First-principles data

Mg on Sc's site next to N on O's site in cubic Sc2O3 (Ia-3) (charge 0, on the Sc site with 6 O at 2.08 to 2.16 Å, atom: Sc with 1 N at 2.04 Å and 5 O at 2.05 to 2.13 Å, 2.0 Å from the defect) was studied in r2SCAN meta-GGA, where its ground-state partial charge on scandium from Bader analysis equals 1.98 e and its Bader charge difference Δq of Sc (defective minus pristine crystal) equals -0.09 e. Within r²SCAN-D4/SMD//B3LYP-D4, hydrolysis of Si(OSiH3)3–OH (a cluster mimicking SiO2) at the Si–O bond promoted by H2SO4(aq) (3 further explicit waters, etchant at 1 mol/L, its parts already together, associative path) (remark: this method missed its lab check) is found to have a ΔG‡(25 °C, largest rise from reactants or any earlier minimum) of 75.6 kJ/mol and a log10(k_Eyring/s⁻¹) per bond at 25 °C with 1 mol/L pre-associated etchant of -0.5. The reaction AsH3(g) + CH3* → AsH2* + CH4(g) (exchange with a surface group; the molecule's H atom bonds to the surface group's C atom, and the rest of the molecule stays on the surface) at a surface In atom at the trench's edge on InAs (001) (beta2(2x4) reconstruction, otherwise clean) (a neighbouring As bears H, 2.96 nm² cell) was studied in r²SCAN+rVV10, where its d(H–C) at the TS (bond formed) equals 1.45 angstrom, its d(As–H) at the TS (bond cleaved) equals 1.81 angstrom, its d(In–C) at the TS (bond cleaved) equals 2.38 angstrom and its lower bound on the size of the imaginary frequency along the reaction coordinate at the TS equals 1168 cm-1. In2O3:Se (Ia-3, [Se] = 9.5×10²⁰ cm⁻³, 2.08% of O sites) (periodic array of neutral dopants, at the undoped r2SCAN lattice, no spin-orbit coupling) was studied in TASK on r²SCAN geometries (remark: the same calculation in HSE06 missed its lab check; other states lie between the host-like edges), where its calculated ΔE_g on doping (host-like band edges) equals 0.089 eV.